## hydroxylated monoclinic HfO2(-111), with 2.3 terminal OH and 2.3 bridging OH per nm², surface Hf atom (bonded to 6 O, and to O of the adsorbate; 1.8 Å below the adsorbate-free surface's top heavy atom) beside intact adsorbed SiMe3(OH), coverage 0.76 per nm²
HSE06 ΔSCF on r2SCAN+rVV10 geometries results
remark: its lab check passed, but had no case like this; its calibration, in a metal, may not carry over; less sure for a transition metal in a compound
binding energy Eb of the hafnium 4f7/2 level with respect to the vacuum level of the surface without adsorbates (calibrated to one measured line): 21.51 eV